First-principles data

Q: What does DFT (r2SCAN) give for Fe<sub>5</sub>CoPd<sub>3</sub>Pt (space group Pmm2)?
A: The magnetic moment is 1.9 μ_B/atom.